Computed values

Compound & Symmetry & System & Functional & Remark & Result \\
\hline
In-La-Ga compound InLaGa & P$\bar{6}$2m, hexagonal & - & WC & - & density of states within about 0.4 eV of the Fermi level 0.600 states/eV per atom \\
Hf-Rh-Au compound Hf$_{2}$RhAu$_{3}$ & P4mm, tetragonal & neutral V$_{\mathrm{Rh}}$ center, periodic cell with 24 atoms & HSE06 & - & density of states within about 0.4 eV of the Fermi level 0.311 states/eV per atom \\
CdHgSSe(11$\bar{2}$0) slab & P3m1, trigonal & film thickness 8.5 Å & r2SCAN & - & ionization potential 6.0 eV \\
InAl$_{4}$PSb$_{4}$(100) slab & I$\bar{4}$, tetragonal & film thickness 19.2 Å & HSEsol & - & electron affinity 4.3 eV \\
BaMgAsH & P3m1 & - & SevenNet-0 (machine-learned potential) & without LO-TO splitting & top optical phonon 1064 cm⁻¹ \\
Ru-Rh-Pt compound Ru$_{3}$RhPt & P3m1, trigonal & Ga$_{\mathrm{Pt}}$ center (next to 6 Pt, 3 Rh and 3 Ru), Ga doping level: 16.7% & HSE06 & - & density of states within about 0.4 eV of the Fermi level 0.749 states/eV per atom \\
Be-W compound Be$_{12}$W & I4/mmm, tetragonal & neutral H$_{\mathrm{i}}$ center, periodic cell with 52 atoms & MS1 & - & density of states within about 0.4 eV of the Fermi level 0.159 states/eV per atom \\
Sc-W-Ru compound Sc$_{4}$WRu$_{5}$ & P4/mmm, tetragonal & (110) facet, film thickness 8.9 Å & r2SCAN & - & work function 4.2 eV \\
L10 NiFe & P4/mmm & Mn substituting for Ni, 1 in 16 & r2SCAN & - & density of states within about 0.4 eV of the Fermi level 0.639 states/eV per atom; spin polarisation near the Fermi level -57.12 %; net spin moment of the cell 59.18 μB; largest spin moment on one atom 3.529 μB \\
LaRuGe$_{3}$ (lanthanum ruthenium germanide) & I4mm, tetragonal & - & r2SCAN & - & energy of formation -0.7 eV per atom \\
Cd$_{2}$ZnSe$_{3}$ (cadmium zinc selenide) & Cmc2$_{1}$, orthorhombic & (110) facet, film thickness 8.2 Å & PBEsol+D3 & doubtful: it includes the strain energy of another functional's geometry & surface energy 0.5 J/m² \\
Pd-Cu compound PdCu$_{8}$ & I4/mmm, tetragonal & (100) facet, film thickness 7.6 Å & PBEsol & - & work function 4.5 eV \\
Nb$_{2}$Sn$_{2}$S$_{7}$Se & P3m1, trigonal & Bi$_{\mathrm{Nb}}$ center (next to 3 S and 3 Se), on 1 of 6 sublattice sites & r2SCAN & - & density of states within about 0.4 eV of the Fermi level 0.342 states/eV per atom \\
KNaGe$_{2}$As$_{2}$ & - & (11$\bar{2}$0) thin film, thickness of about 8 Å, with substitution of the outermost Na by Li & r2SCAN & doubtful: the cells may differ in a second way, such as a distortion that only some of them made, so their differences needn't come from the stated change & ionization potential 3.1 eV \\
TaOsSb & F-43m & (110) surface, 8.7 Å film & PBEsol & - & surface energy 2.2 J/m² \\
VNi2Ga & Fm-3m & (110) surface, 8.1 Å film & r2SCAN & - & surface energy 2.0 J/m² \\
Hf$_{3}$Si (hafnium silicide) & - & (100) thin film, thickness of about 11 Å, with substitution of the outermost Hf by Ti & HSE06 & - & density of states within about 0.2 eV of the Fermi level 0.478 states/eV per atom; spin polarisation near the Fermi level 1.89 %; largest spin moment on one atom 1.302 μB \\
Ba$_{2}$SiS$_{4}$ & P2$_{1}$/m, monoclinic & Al$_{\mathrm{Si}}$ center, on 1 of 4 sublattice sites & r2SCAN & - & substitution energy 0.7 eV \\
Mg2HgSe2Te & Cmc21 & - & r2SCAN & - & hole mass (harmonic mean over directions) 0.433 m_e; shear modulus (Hill average) 15.21 GPa; Young's modulus (Hill average) 41.05 GPa; Poisson's ratio (Hill average) 0.349; longitudinal speed of sound in a polycrystal 3.610 km/s; transverse speed of sound in a polycrystal 1.737 km/s \\
MgTi2O4 & R3m & - & HSEsol & - & density of states within about 0.4 eV of the Fermi level 0.276 states/eV per atom \\
NiPtBi2O8 & P2/m & neutral Ni-on-Bi antisite, 24-atom cell, from the pure elements & optB88-vdW & doubtful: it includes the strain energy of another functional's geometry & defect formation energy 1.4 eV \\
AuAgS$_{4}$ (gold silver sulfide) & P2/c, monoclinic & As$_{\mathrm{S}}$ center (site 1 of 2), on 1 of 16 sublattice sites & PBEsol & - & calculated gap between filled and empty levels 0.000 eV \\
Rh-Ni-Al compound Rh$_{2}$NiAl & Fm$\bar{3}$m, cubic & - & BEEF-vdW & - & density of states within about 0.4 eV of the Fermi level 0.937 states/eV per atom; spin polarisation near the Fermi level -45.73 %; largest spin moment on one atom 0.847 μB \\
ordered In$_{0.75}$Al$_{0.25}$Sb & Cm, monoclinic & Ge$_{\mathrm{Sb}}$ center (site 6 of 8), on 1 of 16 sublattice sites & PBEsol & doubtful: it relaxed to a cell whose proportions differ from the given one's by over 8% & substitution energy 0.7 eV \\